| compound | space group | system | theory | remark | result |
|---|---|---|---|---|---|
| Rb2ZrI3Br3 | R3m, #160 | 1:1 superlattice | PET-OMat-S (machine-learned potential) | - | highest zone-centre vibration of the computed cell 206.1 cm⁻¹ |
| Zr3GaN | Cmcm, #63 | - | r²SCAN | - | energy of formation -1.21 eV/atom |
| TmPtSb | F-43m | - | LDA | - | density of states within about 0.4 eV of the Fermi level 3.267 states/eV per atom; spin polarisation near the Fermi level -85.20 %; largest spin moment on one atom 1.472 μB |
| ordered Hf0.5Ti0.5Te2 | P2/m, #10 | - | HSE06+D3(BJ) | - | calculated band gap 0.00 eV |
| Pd2S | P6_3/mmc, #194 | - | r²SCAN | - | energy of formation -0.20 eV/atom |
| AgHgAlGaO4 | P3m1, #156 | 1:1 superlattice | rSCAN | doubtful: it includes the strain energy of another functional's geometry | energy of formation -1.76 eV/atom |
| V4InGaC2 | P-6m2, #187 | 1:1 superlattice | PBEsol | - | density of states within about 0.4 eV of the Fermi level 0.608 states/eV per atom |
| Ni3Pd3Cd2 | P-6m2 | 1 + 1 superlattice | rev-vdW-DF2 | - | density of states within about 0.4 eV of the Fermi level 1.128 states/eV per atom; spin polarisation near the Fermi level -40.88 %; largest spin moment on one atom 0.518 μB |
| GeSeS | Pc | 1 + 1 superlattice | LDA | - | hole mass (harmonic mean over directions) 0.553 m_e |
| NiPtCu6 | P4/nmm, #129 | 2:2 superlattice | BLYP | - | calculated band gap 0.00 eV |
| SrLiCuO2 | Imma | 1 + 1 superlattice | vdW-DF2 | - | energy of formation -2.09 eV/atom |
| RbScSe2 | R3m, #160 | - | revTPSS | doubtful: it includes the strain energy of another functional's geometry | energy of formation -1.68 eV/atom |